{"compound": "the gas-phase reaction PH2(NMe2) → PH3 + MeN=CH2", "method": "CCSD(T)//PBE0-D3(BJ)", "remark": "not checked against measurements", "reaction enthalpy at 298 K [kJ/mol]": 73.7}
{"compound": "gas-phase protolysis Ir(EtCp)(cod) + CH3OH → Ir(CH3O)(cod) + EtCpH", "system": "EtCpH: 1-ethylcyclopentadiene, cod: 1,5-cyclooctadiene", "method": "ωB97M-V//ωB97X-D3(BJ)", "remark": "this method missed its lab check on transition metals' reaction enthalpies", "reaction enthalpy at 298 K [kJ/mol]": 199.2, "Gibbs energy of reaction at 100 °C and 1 bar [kJ/mol]": 185.3, "Gibbs energy of reaction at 200 °C and 1 bar [kJ/mol]": 181.5, "Gibbs energy of reaction at 300 °C and 1 bar [kJ/mol]": 177.8, "Gibbs energy of reaction at 400 °C and 1 bar [kJ/mol]": 174.1}
{"compound": "vapor-phase conversion of ScCl₃ and SiH₂Cl₂ into ScHCl₂ and SiHCl₃ by exchange of ligands", "method": "PW6B95-D3(BJ)//ωB97X-D3(BJ)", "remark": "not checked against measurements", "reaction enthalpy at 298 K [kJ/mol]": 128.4}
{"compound": "the gas-phase reaction Sc(N(CH3)2)3 → ScH(N(CH3)2)2 + CH3NCH2", "method": "RPBE//PBE0-D3(BJ)", "remark": "not checked against measurements", "reaction enthalpy at 298 K [kJ/mol]": 154.8}
{"compound": "gas-phase reaction AlH2(nPr) → AlH + C3H8", "method": "PBE0-D3(BJ)", "remark": "not checked against measurements", "reaction enthalpy at 298 K [kJ/mol]": 109.6, "reaction entropy at 298 K and 1 bar [J/(mol K)]": 119}
{"compound": "gas-phase reaction WF6 + cyclo[NHSiH2NHSiH2] → W(NHSiH2NHSiH2F)F5", "system": "second reactant: a molecular model of a silazane ring of two Si; surface modeled: silicon nitride", "method": "PBE0-D3(BJ)//ωB97X-D3(BJ)", "remark": "not checked against measurements; a structure keeps a stray imaginary mode", "reaction enthalpy at 298 K [kJ/mol]": -135.6}
{"compound": "gas-phase reaction BiH2(iBu) → BiH3 + Me2C=CH2", "method": "PBE0-D3(BJ)", "remark": "not checked against measurements", "reaction enthalpy at 298 K [kJ/mol]": 87.3, "reaction entropy at 298 K and 1 bar [J/(mol K)]": 148}
{"compound": "gas-phase reaction CHCF → CCF + H", "method": "rev-vdW-DF2//PBE0-D3(BJ)", "reaction enthalpy at 298 K [kJ/mol]": 545.2}
{"compound": "the gas-phase reaction InEt3 + H2S → InEt2(SH) + C2H6", "method": "ωB97M(2)//PBE0-D3(BJ)", "remark": "not checked against measurements", "reaction enthalpy at 298 K [kJ/mol]": -138.7}
{"compound": "vapor-phase conversion of RhH(CO)₄ and SiH₂Cl₂ into RhCl(CO)₄ and SiH₃Cl by exchange of ligands", "method": "ωB97M-V//ωB97X-D3(BJ)", "remark": "not checked against measurements", "reaction enthalpy at 298 K [kJ/mol]": 88.3, "Gibbs energy of reaction at 100 °C and 1 bar [kJ/mol]": 88.6, "Gibbs energy of reaction at 200 °C and 1 bar [kJ/mol]": 89.0, "Gibbs energy of reaction at 300 °C and 1 bar [kJ/mol]": 89.3, "Gibbs energy of reaction at 400 °C and 1 bar [kJ/mol]": 89.7}
{"compound": "the gas-phase reaction CH2CHCHCCCH2 → CH2CCCHCCH + H2", "method": "ωB97M(2)//PBE0-D3(BJ)", "remark": "not checked against measurements", "reaction enthalpy at 298 K [kJ/mol]": 187.7}
{"compound": "gas-phase reaction IrF5 + H2 → IrHF4 + HF", "method": "ωB97M-V//PBE0-D3(BJ)", "remark": "not checked against measurements; spin-orbit coupling is treated only roughly; a ground state's spin is unsure", "reaction enthalpy at 298 K [kJ/mol]": -168.2, "Gibbs energy of reaction at 298 K and 1 bar [kJ/mol]": -173, "Gibbs energy of reaction at 500 K and 1 bar [kJ/mol]": -176, "Gibbs energy of reaction at 700 K and 1 bar [kJ/mol]": -179}
{"compound": "gas-phase reaction SrEt2 → SrHEt + C2H4", "method": "PBE0-D3(BJ)", "remark": "not checked against measurements", "reaction enthalpy at 298 K [kJ/mol]": 103.3, "reaction entropy at 298 K and 1 bar [J/(mol K)]": 148}
{"compound": "Zn(CH₃)₂ + N₂H₄ → Zn(NH₂NH)(CH₃) + CH₄ (gas-phase protonolysis)", "method": "PW6B95-D3(BJ)//ωB97X-D3(BJ)", "reaction enthalpy at 298 K [kJ/mol]": -33.2}
{"compound": "gas-phase reaction AlH(CH3)Cl → Al(CH2)Cl + H2", "method": "r²SCAN+rVV10//PBE0-D3(BJ)", "remark": "not checked against measurements", "reaction enthalpy at 298 K [kJ/mol]": 296.4}
{"compound": "gas-phase reaction HfCl3(NEt2) → HfCl3(NHEt) + C2H4", "method": "ωB97M-V//PBE0-D3(BJ) in PySCF", "remark": "not checked against measurements", "reaction enthalpy at 298 K [kJ/mol]": 81.5}
{"compound": "the gas-phase reaction SnH3(OH) → SnH2 + H2O", "method": "ωB97M(2)//PBE0-D3(BJ)", "remark": "not checked against measurements", "reaction enthalpy at 298 K [kJ/mol]": 94.3}
{"compound": "gas-phase reaction Ir(EtCp)(C2H4)2 + H2 → IrH(C2H4)2 + EtCpH", "method": "PBE0-D3(BJ)", "remark": "not checked against measurements", "reaction enthalpy at 298 K [kJ/mol]": 189.6, "reaction entropy at 298 K and 1 bar [J/(mol K)]": 82}
{"compound": "the gas-phase reaction SiH(CH3)3 → Si(CH3)2 + CH4", "method": "ωB97M(2)//PBE0-D3(BJ)", "remark": "not checked against measurements", "reaction enthalpy at 298 K [kJ/mol]": 221.2}
{"compound": "gas-phase reaction SiBr3Cl → SiBr2Cl + Br", "method": "r²SCAN-D4//PBE0-D3(BJ)", "reaction enthalpy at 298 K [kJ/mol]": 357.3}
{"compound": "Al(CH₃)₃ + HI → Al(CH₃)₂I + CH₄ (gas-phase protonolysis)", "method": "CCSD(T)//ωB97X-D3(BJ)", "reaction enthalpy at 298 K [kJ/mol]": -163.4}
{"compound": "gas-phase reaction HfCpCl3 + Si(OH)(CH3)(OSiH3)2 → Hf(OSi(CH3)(OSiH3)2)Cl3 + CpH", "system": "second reactant: a molecular model of a silanol beside a methyl; surface modeled: a low-k organosilicate", "method": "ωB97M-V//ωB97X-D3(BJ)", "remark": "not checked against measurements", "reaction enthalpy at 298 K [kJ/mol]": 3.0, "Gibbs energy of reaction at 100 °C and 1 bar [kJ/mol]": 14.6, "Gibbs energy of reaction at 200 °C and 1 bar [kJ/mol]": 18.2, "Gibbs energy of reaction at 300 °C and 1 bar [kJ/mol]": 21.9, "Gibbs energy of reaction at 400 °C and 1 bar [kJ/mol]": 25.8}
{"compound": "the gas-phase reaction Al(C2H5)Cl2 → AlCl2 + C2H5", "method": "r²SCAN-D4//PBE0-D3(BJ)", "remark": "not checked against measurements", "reaction enthalpy at 298 K [kJ/mol]": 296.3}
{"compound": "gas-phase oxygen transfer Ru(chd)(CO)2 + N2O → RuO(chd)(CO)2 + N2", "system": "chd: 1,3-cyclohexadiene", "method": "PW6B95-D3(BJ)//ωB97X-D3(BJ)", "remark": "the same calculation in ωB97M-V missed its lab check on transition metals' reaction enthalpies; a species has a lower, rearranged form", "reaction enthalpy at 298 K [kJ/mol]": -99.2}